{"formula": "glassy Hf2Si2O5N2", "case": "reaction Hf-N + HCl → Hf-Cl + H-N of one molecule with one Hf-N bond, at one 2.12 Å bond picked for a low transition state, with the attacked Hf bonded to 3 O and 2 N, and the leaving N to 1 Si and 2 Hf at angles of 99° and 135° to the bond", "xc": "transition-state theory on r2SCAN+rVV10", "remark": "not checked against measurements; a learned potential made the glass; may be several orders of magnitude too high; the search is unsure in glasses with a metal; the attacked bond doesn't fully break; no tunnelling or back reaction", "log10 of the first-order rate constant in s⁻¹ at 25 °C for a molecule adjacent to the bond": 6.3, "log10 of the reaction rate per bond in s⁻¹ at 25 °C, in equilibrium with the gas at 1 bar": -6.3}